{"formula": "Au-Ni-Sn compound AuNi2Sn", "sg": "P4/mmm", "xc": "HSE06", "density of states within about 0.2 eV of the Fermi level [states/eV per atom]": 0.306, "mean Fermi velocity [10⁵ m/s]": 6.735, "shear modulus (Hill average) [GPa]": 48.47, "Young's modulus (Hill average) [GPa]": 132.3, "elastic constant C11 [GPa]": 253.9, "elastic constant C12 [GPa]": 84.48}
{"formula": "V4NbC4", "sg": "I4/m", "xc": "PBEsol", "density of states within about 0.2 eV of the Fermi level [states/eV per atom]": 0.693}
{"formula": "Ti4GeSiC2", "sg": "P-6m2", "xc": "r2SCAN", "density of states within about 0.2 eV of the Fermi level [states/eV per atom]": 0.379}
{"formula": "WSi3C4", "sg": "Amm2", "xc": "GFN1-xTB (tight binding)", "density of states within about 0.2 eV of the Fermi level [states/eV per atom]": 0.151, "shear modulus (Hill average) [GPa]": 93.35, "Young's modulus (Hill average) [GPa]": 240.8, "Poisson's ratio (Hill average)": 0.290, "longitudinal speed of sound in a polycrystal [km/s]": 7.579, "transverse speed of sound in a polycrystal [km/s]": 4.123}
{"formula": "Sc-Pd-Cu-Ga compound ScPd4CuGa2", "sg": "P4/mmm", "xc": "r2SCAN", "density of states within about 0.2 eV of the Fermi level [states/eV per atom]": 0.454}
{"formula": "Ta-W-V compound Ta3W2V", "sg": "P4/mmm", "xc": "vdW-DF3-opt1", "density of states within about 0.2 eV of the Fermi level [states/eV per atom]": 1.015}
{"formula": "Nb2BP", "sg": "P63/mmc", "xc": "MS-PBEl", "density of states within about 0.2 eV of the Fermi level [states/eV per atom]": 0.272}
{"formula": "Mg2ScZn", "sg": "P4mm", "xc": "r2SCAN+SOC", "density of states within about 0.2 eV of the Fermi level [states/eV per atom]": 0.719}
{"formula": "Sc-Mo compound ScMo5", "sg": "C2/m", "case": "-0.75% biaxial strain in the (001) plane", "xc": "HSEsol", "density of states within about 0.2 eV of the Fermi level [states/eV per atom]": 0.532, "energy relative to the unstrained cell [meV/atom]": 2.379, "mean in-plane stress, positive in tension [GPa]": -3.342}
{"formula": "BaRhAs2 (barium rhodium arsenide)", "sg": "R-3m", "xc": "r2SCAN", "density of states within about 0.2 eV of the Fermi level [states/eV per atom]": 0.418, "mean Fermi velocity [10⁵ m/s]": 5.511, "Drude plasma energy (mean over directions) [eV]": 3.971, "Drude plasma energy (in the basal plane) [eV]": 4.423, "Drude plasma energy (along c) [eV]": 2.863, "resistivity times mean free path, ρλ (mean over directions) [10⁻¹⁶ Ω m²]": 19.20}
{"formula": "SrAg4Sb2 (strontium silver antimonide)", "sg": "R-3m", "xc": "PBEsol", "density of states within about 0.2 eV of the Fermi level [states/eV per atom]": 0.173}
{"formula": "V-W compound V3W5", "sg": "Im-3m", "case": "-1.5% biaxial strain in the (110) plane", "xc": "PBEsol", "density of states within about 0.2 eV of the Fermi level [states/eV per atom]": 0.522, "energy relative to the unstrained cell [meV/atom]": 9.549, "mean in-plane stress, positive in tension [GPa]": -6.925}
{"formula": "Zr2GaSb3 (zirconium gallium antimonide)", "sg": "P-4m2", "xc": "HSE06", "density of states within about 0.2 eV of the Fermi level [states/eV per atom]": 0.279}
{"formula": "In-Cu-Sn compound InCuSn", "sg": "F-43m", "xc": "r2SCAN", "density of states within about 0.2 eV of the Fermi level [states/eV per atom]": 0.344, "mean Fermi velocity [10⁵ m/s]": 11.64, "Drude plasma energy (mean over directions) [eV]": 7.646, "resistivity times mean free path, ρλ (mean over directions) [10⁻¹⁶ Ω m²]": 10.33}
{"formula": "Hf-Sn compound Hf2Sn", "sg": "I4/mmm", "xc": "PBEsol+SOC", "density of states within about 0.2 eV of the Fermi level [states/eV per atom]": 0.546}
{"formula": "Ca-Sc-Pd-Pt compound CaSc2PdPt", "sg": "Cmcm", "xc": "PBEsol", "density of states within about 0.2 eV of the Fermi level [states/eV per atom]": 0.714}